Calculated properties

[SevenNet-0 (machine-learned potential)] InPt₃ (Pm3̄m), cell parameters taken from Cd₃In: elastic stiffness constant C11 = 11.71 GPa, elastic stiffness constant C12 = -0.34 GPa, elastic stiffness constant C44 = -15.05 GPa
[MACE-MPA-0 (machine-learned potential)] TiSi₂ (Fm3̄m) (remark: doubtful: the cell is unstable against strain in DFT): elastic stiffness constant C11 = -16.85 GPa, elastic stiffness constant C12 = 104.6 GPa, elastic stiffness constant C44 = -113.9 GPa
[SevenNet-l3i5 (machine-learned potential)] GaP (Fm3̄m), cell parameters taken from InP: elastic stiffness constant C11 = 6.17 GPa, elastic stiffness constant C12 = 16.86 GPa, elastic stiffness constant C44 = 24.84 GPa
[PBEsol] FeNi (Pm3̄m) (remark: doubtful: the cell is unstable against strain in DFT): elastic stiffness constant C11 = 123.3 GPa, elastic stiffness constant C12 = 233.1 GPa, elastic stiffness constant C44 = 98.76 GPa
[PBE] WS3 (P4/nmm) (remark: doubtful): elastic stiffness constant C11 = 86.40 GPa, elastic stiffness constant C12 = 40.85 GPa, elastic stiffness constant C13 = 1.20 GPa, elastic stiffness constant C33 = 2.89 GPa, elastic stiffness constant C44 = -0.33 GPa
[MACE-MPA-0 (machine-learned potential)] Sn₂Ag₃Co₃ (R3m): elastic stiffness constant C11 = 129.5 GPa, elastic stiffness constant C12 = 113.2 GPa, elastic stiffness constant C13 = 65.99 GPa, elastic stiffness constant C33 = 69.51 GPa, elastic stiffness constant C44 = 0.59 GPa
[PBEsol] AlIn₂N₂As (P3m1) (remark: doubtful: the cell is unstable against strain in DFT): elastic stiffness constant C11 = 156.9 GPa, elastic stiffness constant C12 = 69.33 GPa, elastic stiffness constant C13 = 25.83 GPa, elastic stiffness constant C33 = 109.4 GPa, elastic stiffness constant C44 = -28.28 GPa
[rigid-ion Morse (force field)] SnZnSc₂O₆ (P6̄m2): elastic stiffness constant C11 = 108.8 GPa, elastic stiffness constant C12 = 321.8 GPa, elastic stiffness constant C13 = 94.78 GPa, elastic stiffness constant C33 = 223.5 GPa, elastic stiffness constant C44 = 55.69 GPa